{"formula": "ZnGeAsP(110) surface", "sg": "I2_12_12_1", "case": "ZnGeAs2 termination above ZnGeP2, from the bulk band edges", "xc": "r2SCAN", "E_vac − E_VBM [eV]": 5.20}
{"formula": "ordered Hg0.25Cd0.75Se", "sg": "Pmn2_1", "case": "Se-on-Cd antisite, site 2a at 0 0.83 0.5, in the growth that favours it most", "xc": "r²SCAN+rVV10 with HSE06 band edges", "E_f(q = +2, EF = E_VBM) [eV]": 0.73, "E_f(q = +1, EF = E_VBM) [eV]": 0.94, "E_f(q = 0, EF = E_VBM) [eV]": 1.34, "E_f(q = -1, EF = E_VBM) [eV]": 2.75, "E_f(q = -2, EF = E_VBM) [eV]": 3.95}
{"formula": "C13H14Cl2N2Pb", "sg": "P2_1/m", "xc": "r²SCAN+rVV10", "H–C nearest-neighbor distance [Å]": 1.08, "N–C nearest-neighbor distance [Å]": 1.34, "distance between nearest carbon atoms [Å]": 1.39, "N–Pb nearest-neighbor distance [Å]": 2.66, "H–Cl nearest-neighbor distance [Å]": 2.84}
{"formula": "alpha-tricalcium dinitride(111) surface", "case": "3 Ca termination above 3 Ca and 3 Ca, from the bulk band edges", "xc": "HSE06", "E_vac − E_VBM [eV]": 2.81}
{"formula": "C8HN4O2Rb(101) surface", "sg": "P2_1/c", "case": "OH (out of C3OH) termination above CN (out of CN2), half a plane of Rb2C8O2N2, N (out of CN2), 3 C (out of C3OH) and N, from the bulk band edges", "xc": "HSE06", "E_vac − E_VBM [eV]": 5.97}
{"formula": "cubic indium sesquioxide", "case": "complex of a C-for-O substitution and a F-for-O substitution", "xc": "r2SCAN", "E_rel (lowest found at r = 4.13 Å, q = -1, zero at the nearest pair) [eV]": 0.51, "E_rel (lowest found at r = 4.33 Å, q = -1, zero at the nearest pair) [eV]": 0.61, "E_rel (lowest found at r = 4.37 Å, q = -1, zero at the nearest pair) [eV]": 0.58, "E_rel (lowest found at r = 4.5 Å, q = -1, zero at the nearest pair) [eV]": 0.55, "E_rel (lowest found at r = 4.54 Å, q = -1, zero at the nearest pair) [eV]": 0.63, "E_rel (lowest found at r = 4.64 Å, q = -1, zero at the nearest pair) [eV]": 0.66}
{"formula": "Bi3InO6", "sg": "R-3", "case": "interstitial O, in the growth that favours it most", "xc": "r²SCAN with HSE06 band edges", "remark": "further charges may be stable", "midgap formation energy [eV]": 0.44}
{"formula": "BiHgN(010) surface", "sg": "P-1", "case": "Bi2Hg termination above Hg", "xc": "r²SCAN+rVV10", "vacuum work function [eV]": 3.71}
{"formula": "BaLaAuTeSe2", "sg": "Cmcm", "case": "N on Se's site", "xc": "HSE06", "remark": "further charges may be stable", "charge-state transition level (+1/-1) referenced to the VBM [eV]": 0.20, "charge-state transition level (+1/-1) under the CBM [eV]": 1.56}
{"formula": "Ga4BiAs3", "sg": "P-43m", "case": "(111) surface, ending in half a plane of Ga over Ga", "xc": "r²SCAN+rVV10", "vacuum work function [eV]": 4.51}
{"formula": "Sr2MgBiSb(130) surface", "sg": "Cmc2_1", "case": "Sr termination above Mg, from the bulk band edges", "xc": "r²SCAN+rVV10", "CBM depth below vacuum [eV]": 2.17}
{"formula": "SrWON2", "sg": "P1", "case": "S on N's site, site 1a at 0.26 0.71 0.74, in equilibrium with the phases into which the crystal would decompose", "xc": "r²SCAN with HSE06 band edges", "remark": "further charges may be stable", "E_f(q = +1, EF = E_VBM) [eV]": 1.63, "E_f(q = 0, EF = E_VBM) [eV]": 2.89, "E_f(q = -1, EF = E_VBM) [eV]": 4.04}
{"formula": "C20H10F2N2O2", "sg": "P-1", "case": "H vacancy, site 2i at 0.11 0.28 0.38", "xc": "HSE06", "remark": "further charges may be stable", "charge-state transition level (0/-1) referenced to the VBM [eV]": 2.91, "charge-state transition level (0/-1) under the CBM [eV]": 0.84}
{"formula": "Y3Au3Bi4", "sg": "I-43d", "case": "Sn-for-Bi substitution", "xc": "r²SCAN+rVV10 with HSE06 band edges", "charge-state transition level (0/-1) referenced to the VBM [eV]": 0.06, "charge-state transition level (0/-1) under the CBM [eV]": 0.69}
{"formula": "Hf3Zn3N(111) surface", "sg": "Fd-3m", "case": "3 Hf termination above ZnN3", "xc": "r2SCAN", "vacuum work function [eV]": 3.57}
{"formula": "SmPd2Ge2(101) surface", "sg": "I4/mmm", "case": "half a plane of Sm termination above Pd", "xc": "r2SCAN", "outward relaxation of surface Sm atoms relative to the slab center [Å]": -0.42}
{"formula": "RuSi4P4", "sg": "P1", "case": "(101) surface, ending in half a plane of P over P and Si and, on the other side, ending in half a plane of P over Si", "xc": "r2SCAN", "average surface energy [J m-2]": 1.47, "average isotropic surface stress (positive = tensile) [N/m]": 2.9}
{"formula": "Bi3GaS6", "sg": "Cmc2_1", "case": "S interstitial, in the growth that favours it most", "xc": "r²SCAN+rVV10 with HSE06 band edges", "remark": "further charges may be stable", "midgap formation energy [eV]": 0.87}
{"formula": "TaW8Mo3(20-1) surface", "sg": "C2/m", "case": "Mo termination above Ta and, on the other side, W termination above W, W, W, Mo and W", "xc": "r2SCAN", "average surface energy [J m-2]": 3.93, "average isotropic surface stress (positive = tensile) [N/m]": 3.1}
{"formula": "scandium trifluoride (ScF3)", "sg": "Pm-3m", "case": "F vacancy", "xc": "r²SCAN with HSE06 band edges", "zero-phonon line (ZPL) for hole capture at q = 0 [eV]": 6.99, "reorganisation energy λ for hole capture by a centre of charge 0 [eV]": 1.92, "avg. phonon energy (h⁺ capture at q = 0) [meV]": 52, "lower limit of the Huang-Rhys parameter for hole capture at q = 0": 36.8, "classical hole capture barrier (q = 0) [eV]": 3.34, "peak emission energy Eem for hole capture at charge 0 (if radiative) [eV]": 5.07}
{"formula": "disilicon dinitride oxide (Si2N2O)", "sg": "Cmc2_1", "case": "complex of a F-for-O substitution and a P-for-Si substitution", "xc": "PBE0", "charge-state transition level (+2/+1) referenced to the VBM [eV]": 2.44, "charge-state transition level (+1/0) referenced to the VBM [eV]": 2.64, "charge-state transition level (0/-2) referenced to the VBM [eV]": 5.66}
{"formula": "chalcopyrite copper gallium ditelluride", "case": "Ga-on-Te antisite", "xc": "HSE06", "remark": "further charges may be stable", "charge-state transition level (-1/-2) referenced to the VBM [eV]": 1.28, "charge-state transition level (-1/-2) under the CBM [eV]": 0.11}
{"formula": "Ba3IrO7", "sg": "P4/mbm", "xc": "r2SCAN", "density of states at the Fermi level with spin-orbit coupling [per eV per atom]": 0.37}
{"formula": "wurtzite gallium(III) nitride", "case": "complex of a Cd-for-Ga substitution and an In-for-Ga substitution", "xc": "HSE06", "charge-state transition level (+1/0) referenced to the VBM [eV]": 0.03, "charge-state transition level (+1/0) under the CBM [eV]": 3.17, "charge-state transition level (0/-1) referenced to the VBM [eV]": 0.52, "charge-state transition level (0/-1) under the CBM [eV]": 2.68}
{"formula": "tellurium disulfide (TeS2)", "sg": "R-3m", "xc": "HSE06", "calculated monolayer band gap [eV]": 1.06}
{"formula": "In2SiF6", "sg": "Fmmm", "case": "(001) surface, ending in In over 2 F", "xc": "r²SCAN+rVV10", "γ_surf [J m-2]": 0.12}
{"formula": "stannous metaphosphate (SnP2O6)", "sg": "P2_1/c", "case": "(110) surface plane, O termination above O, P, 3 O, PO, SnO, PO and P", "xc": "r²SCAN+rVV10", "E_CBM − ESS (lowest unoccupied surface state) [eV]": 0.61, "isotropic part of the surface stress tensor (positive for tension) [N/m]": 0.3}
{"formula": "SrGaAlS4", "sg": "P4/nbm", "case": "Mg-for-Al substitution", "xc": "r²SCAN with HSE06 band edges", "remark": "further charges may be stable", "emission FWHM at 300 K for electron capture in charge state 0 [eV]": 0.47}
{"formula": "h-boron nitride", "sg": "P6_3/mmc", "case": "complex of a Mg-for-B substitution and a N-on-B antisite", "xc": "HSE06", "remark": "Mg_B–N_B(-2) has rearranged away from the named sites; some electrons of Mg_B–N_B(-2) may be the host's own; the host may rearrange around Mg_B–N_B(-2)", "charge-state transition level (-1/-2) referenced to the VBM [eV]": 5.06, "charge-state transition level (-1/-2) under the CBM [eV]": 0.49}
{"formula": "Sc7BCl12(21-31) surface", "sg": "R3", "case": "Cl termination above Cl and Cl and, on the other side, Cl termination above ScCl", "xc": "r2SCAN", "average surface energy [J m-2]": 0.43, "average isotropic surface stress (positive = tensile) [N/m]": 0.4}
{"formula": "ordered Ga0.5Al0.5Sb", "sg": "R3m", "case": "H interstitial", "xc": "r²SCAN+rVV10 with HSE06 band edges", "charge-state transition level (+1/-1) referenced to the VBM [eV]": 0.40, "charge-state transition level (+1/-1) under the CBM [eV]": 0.65}
{"formula": "ScTiCu4(001) surface", "sg": "P4/mmm", "case": "Sc termination above Cu and, on the other side, Cu termination above Cu and Ti", "xc": "r2SCAN", "average surface energy [J m-2]": 1.93, "average isotropic surface stress (positive = tensile) [N/m]": 1.8}